DFT results

With GGA-PBEsol, we obtain for a (010) film of Ti3V2C5 (about 8 Å thick, with Ta for the outermost Ti) a calculated energy band gap of 0.0 eV.
With PET-MAD-S 1.6 (machine-learned potential), we obtain for Pt at the Au position in AuSr₂Zn₅ (P2₁/m, No. 11) (1 out of 4) an energy of substitution of -0.3 eV.
With HSEsol, we obtain for an Ir₃Nb(101̄0) slab (P6₃/mmc, No. 194) (t_film = 9.6 Å) (remark: doubtful: it includes the strain energy of another functional's geometry) a surface energy γ of 3.5 J/m².
With HSE, we obtain for SrY2Al9 (R-3m) an electronic density of states near the Fermi level (within about 0.4 eV) of 0.365 states/eV per atom.
With GGA-PBEsol, we obtain for La₃STe₂ (P3̄m1, No. 164) a c33 of 88.09 GPa, a c44 of 57.41 GPa, a Poisson's ratio (Voigt–Reuss–Hill average) of 0.310, a longitudinal acoustic velocity (polycrystalline average) of 4.072 km s⁻¹, a vt (polycrystal) of 2.138 km s⁻¹ and an elastic-constant Debye temperature TD of 229.8 K.
With r2SCAN+D3(BJ), we obtain for Co at the Se position (site 2 of 2) in γ-GaSe (1 out of 14) a cell parameter a of 3.733 Å, a c lattice constant of 23.19 Å, an average of the 3 shortest interatomic distances from the doping site of 2.426 Å and a change in average atomic volume of -4.929 %.
With DFT-LDA, we obtain for the (11-20) surface of GeS (R3m) (9.4 Å film) (remark: doubtful: it includes the strain energy of another functional's geometry) a surface energy γ of 0.6 J/m².
With r²SCAN, we obtain for a neutral Rb-site vacancy in LuO₂Rb (P6₃/mmc, No. 194) (supercell size: 32 atoms) a calculated largest Eg near the Fermi energy of 4.167 eV and a calculated energy gap between occupied and unoccupied states of 0.000 eV.
With rVV10, we obtain for a 2D sheet of Hf₂S₄Se₂Zr (Cm, No. 8) (1-layer slab) an E_vac − E_CBM of 5.2 eV.
With optB88-vdW, we obtain for Pd at the Rh position (site 2 of 3) in AgAs₃La₂Rh₄ (C222, No. 21) (1 out of 12) (remark: doubtful: it includes the strain energy of another functional's geometry) an energy of substitution of 0.3 eV.
With SevenNet-l3i5 (machine-learned potential), we obtain for a BaF₆V₂(101̄1) slab (P3̄1m, No. 162) (t_film = 14.3 Å) (remark: not the ground state) a surface energy γ of 0.4 J/m².
With HSE, we obtain for a (11-20) film of Sc2InS (about 9 Å thick (on the ordered crystal's own axes), with Se for the outermost S) a work function of 3.0 eV.
With optPBE-vdW, we obtain for a neutral Ba-site vacancy (18-fold site) in Au₉Ba₃Sn₂ (C2/m, No. 12) (pure-element reservoirs, 28-atom supercell) (remark: doubtful: it includes the strain energy of another functional's geometry) a formation energy E_f of 3.7 eV.
Calculations on an Ag₂Ca₄GaIn(112̄0) slab (R3̄m, No. 166) (t_film = 13.0 Å) with DFT-LDA yield a work function of 2.7 eV.
Calculations on AlCo₄Cu₄Ga₂InTi₄ (I4̄2m, No. 121) with SOGGA yield an electronic density of states near the Fermi level (within about 0.4 eV) of 0.773 states/eV per atom and a ΔE_mix vs. P4̄m2 Ti₂Co₂Cu₂GaAl and P4̄m2 Ti₂Co₂Cu₂GaIn of -2.338 meV/atom.
Calculations on Cu₆La₂Sr (P6/mmm, No. 191) with GGA-PBEsol yield an electronic density of states near the Fermi level (within about 0.2 eV) of 0.620 states/eV per atom, an isotropic shear modulus μ (Hill approximation) of 19.67 GPa, a Young's modulus E in the Hill approximation of 53.77 GPa, a c11 of 106.6 GPa, a c12 of 72.26 GPa and a c13 of 51.06 GPa.
With rev-vdW-DF2, we obtain for S₃Se₂TeZr₃ (P3m1, No. 156) (remark: doubtful) an electronic density of states near the Fermi level (within about 0.4 eV) of 0.240 states/eV per atom.
Calculations on the (0001) surface of Pd6Ga8Al (R-3) (10.3 Å film) with GGA-PBEsol yield a surface energy γ of 1.3 J/m².
With HSE, we obtain for the (100) surface of TaMo (C2/m) (4.0 Å film) a calculated energy band gap of 0.0 eV.
With revTPSS, we obtain for GeMg₄O₈Si (F4̄3m, No. 216) a volume of 10 Å³ per atom.
Calculations on Mo₂P₃ (C2/m, No. 12) with GGA-PBEsol yield a formation enthalpy of -0.6 eV per atom.
With HSE, we obtain for an AlSb(001) slab (P4₂/mnm, No. 136) (t_film = 10.9 Å) a calculated minimum direct energy gap of 1.705 eV. As measured, bulk AlSb (F-43m) has a smallest direct gap of 2.22 eV (300 K, optical).
Calculations on Ga₄In₈P₇Sb₅ (C2, No. 5) with HISS+SOC yield an effective mass of electrons of 0.07 m₀.
With PBEsol+DMFT, we obtain for V3Mo3Sb2 (R32) a maximum dynamically screened moment of a d shell in the paramagnetic state of 0.181 μ_B, a largest instantaneous d-electron local moment of 1.888 μ_B and a mass enhancement m*/m of 1.220.
With r²SCAN, we obtain for CGe₄La₄NSc₄ (Cmmm, No. 65) a formation enthalpy of -1.2 eV per atom.
Calculations on a Rh₂Sn(001) slab (Pnma, No. 62) (t_film = 16.0 Å) with optB86b-vdW (remark: doubtful: it includes the strain energy of another functional's geometry) yield a surface energy γ of 1.9 J/m².
Calculations on MoPt2-type Pt₂W with DFT-LDA yield an electronic density of states near the Fermi level (within about 0.4 eV) of 0.510 states/eV per atom.
Calculations on Ce at the La position in LaO₄V (P2₁/c, No. 14) (1 out of 4) with GGA-PBEsol yield a net spin magnetisation per cell of 1 μ_B and a maximum local spin moment of 0.850 μ_B.
Calculations on a neutral Ag-site vacancy in AgAs₂CsSi (C2/m, No. 12) (supercell size: 30 atoms) with DFT-LDA yield a calculated largest Eg near the Fermi energy of 0.585 eV and a calculated energy gap between occupied and unoccupied states of 0.000 eV.
Calculations on K at the Cs position (8-fold site) in Cs₃H₅Mn (I4/mcm, No. 140) (1 out of 12) with GGA-PBEsol yield a net spin magnetisation per cell of 20 μ_B and a maximum local spin moment of 3.463 μ_B.
With BEEF-vdW, we obtain for a neutral Fe vacancy (site 2 of 3) in Fe4Co3NiB4 (Amm2) (36-atom cell) an electronic density of states near the Fermi level (within about 0.4 eV) of 0.855 states/eV per atom, a spin polarization ratio near the Fermi energy of -40.00 %, a net spin magnetisation per cell of 31.84 μ_B and a maximum local spin moment of 2.358 μ_B.
With HSE, we obtain for K₄Pt₂SeTe₃ (Cm, No. 8) a ΔE_mix vs. Immm K₂PtTe₂ and Immm K₂PtSe₂ of 10.33 meV/atom.